Computed values

| Compound | Space group | System | Functional | Remark | Result |
|---|---|---|---|---|---|
| TlAgPtF6 | P312 | - | TASK | doubtful | hole mass (harmonic mean over directions) 7.754 m_e |
| Mg2Ti2Ir2InAl | P-4m2 | +0.5% biaxial strain in the (001) plane | LAK | - | hole mass (harmonic mean over directions) 0.653 m_e; median energy of the optical transitions 2.846 eV |
| CdSiN2 | I-42d | -2.4% biaxial strain in the (001) plane | DFT (PBEsol) | - | hole mass (harmonic mean over directions) 1.002 m_e; energy relative to the unstrained cell 9.689 meV/atom; mean in-plane stress, positive in tension -5.583 GPa |
| Cd3HgZnS5 | R3m | - | DFT (PBEsol) | - | hole mass (harmonic mean over directions) 0.240 m_e |